First-principles data

Formula & Space group & Method & Ratio of the lowest phonon gap's upper edge to its lower (1 if there is no gap) by r2SCAN & Top of the phonon spectrum by r2SCAN [cm⁻¹] & Lowest optical phonon at Γ (negative if imaginary) by r2SCAN [cm⁻¹] & Mean frequency of Ge's vibrations by r2SCAN [cm⁻¹] & Root-mean-square displacement of Ge along one axis at 298 K by r2SCAN [Å] & Root-mean-square displacement of Ge along one axis at 0 K by r2SCAN [Å] \\
\hline
YbPtGe & Pnma & r²SCAN, harmonic & 1.09 & 214 & 67 & 164 & 0.083 & 0.0407 \\